Calculated properties

Compound  Symmetry  Theory  Lattice vibrational free energy at 50 K [meV per atom]  Lattice vibrational free energy at 100 K [meV per atom]  Lattice vibrational free energy at 200 K [meV per atom]  Lattice vibrational free energy at 298 K [meV per atom]  Lattice vibrational free energy at 600 K [meV per atom]  Lattice vibrational free energy at 1000 K [meV per atom]
rhombohedral indium sulfide In2S3  R-3c  r2SCAN  34  31  13  -16  -145  -375
monoclinic CsAs3O8  C2/c  r2SCAN  77  75  65  49  -35  -199
cubic calcium gadolinium oxide CaGd2O4  Fd-3m  r2SCAN  52  50  39  19  -82  -272
V4SiSe8  F-43m  r2SCAN  34  31  14  -14  -142  -370
tetragonal aluminum bismuth phosphide Al2BiP  I-42d  r2SCAN+rVV10  43  39  23  -2  -121  -337
pyrite-type MgSe2  Pa-3  r2SCAN  31  27  9  -21  -155  -392
low-temperature Al11Mn4  -  r2SCAN  48  47  37  18  -81  -271
Rb2TiP2  Ibam  r2SCAN+rVV10  30  24  0.0  -35  -183  -439
Ca2GaSbSe5  Cmc21  r2SCAN+rVV10  24  19  -5  -40  -192  -452
cubic thallium palladium oxide TlPd3O4  Fm-3m  r2SCAN  62  59  46  25  -74  -261
Bi2FeSnO6  P21/c  r2SCAN+U  52  49  36  14  -92  -290
Ca4Al2Si2O11  C2  r2SCAN  79  78  71  57  -19  -173
hexagonal yttrium silver gold oxide Y2AgAuO4  P-6m2  r2SCAN  51  47  32  7  -106  -312
Cu2PO4  P-1  r2SCAN  79  77  66  48  -40  -209
Y2Cu2In  P4/mbm  r2SCAN  22  16  -9  -45  -202  -469
orthorhombic Co3B2O6  P21212  r2SCAN+U  91  90  83  70  -2  -149
Bi2Sn3Se6  R-3m  r2SCAN+rVV10  16  8  -23  -65  -241  -535
monoclinic magnesium aluminum oxide Mg3Al14O24  Cm  r2SCAN  90  90  86  78  20  -110
tetragonal sodium aluminum hydride NaAlH4  I41/a  r2SCAN  139  138  131  119  57  -69
orthorhombic cesium palladium arsenide Cs2PdAs2  Cmcm  r2SCAN+rVV10  17  8  -25  -70  -250  -550
monoclinic lithium lead tin oxide Li4PbSnO6  C2  r2SCAN  59  58  48  30  -61  -239
monoclinic Na2C2O4  P21/c  r2SCAN  99  97  87  71  -12  -170
triclinic vanadium tungsten oxide VWO4  P-1  r2SCAN+U  71  70  63  49  -28  -187
triclinic calcium silver fluoride CaAg6F12  P1  r2SCAN  35  30  10  -20  -156  -393
rhombohedral bismuth iron aluminum oxide Bi2FeAlO6  R3  r2SCAN+U  60  58  47  28  -66  -247
rhombohedral magnesium zinc selenide MgZnSe2  R3m  r2SCAN+rVV10  32  27  7  -23  -159  -399
Ga3AlP4  P-43m  r2SCAN  49  47  35  14  -89  -284
orthorhombic barium yttrium selenide BaY2Se4  Pnma  r2SCAN+rVV10  23  18  -6  -41  -193  -455
monoclinic yttrium bismuth sulfide YBiS3  P21/m  r2SCAN+rVV10  32  28  8  -22  -157  -395
hexagonal calcium aluminum oxide CaAl12O19  P63mc  r2SCAN  90  89  85  76  15  -117
orthorhombic Ag3PO4  Pmn21  r2SCAN  62  57  39  12  -106  -318
orthorhombic barium zinc hafnium sulfide Ba2ZnHfS5  Cmc21  r2SCAN+rVV10  32  28  8  -22  -157  -396